Computed values

Compound	Space group	Method	Result
IrPt3Ni4Si8	Pm	DFT (PBEsol)	lattice parameter a 7.828 Å; lattice parameter b 3.487 Å; c 7.852 Å; volumetric mass density 9.621 g/cm³; avg. NN distance r_NN 2.328 Å; conventional unit cell angle β 95.09 °
Au2InSnSb2	R3m	RPBE	mean density of states in a window of roughly ±0.2 eV centred on E_F 0.437 states/eV per atom